{"compound": "diamond cubic Si", "space_group": "Fd3̄m", "system": "complex formed by a substitutional S dopant and a substitutional As dopant, energetically preferred configuration in each charge state", "method": "HSE06", "remark": "a charge isn't stable at this strain", "(+1/0) transition level above the valence band maximum under +2% biaxial (001) in-plane strain, for the lowest-energy orientation [eV]": 0.831}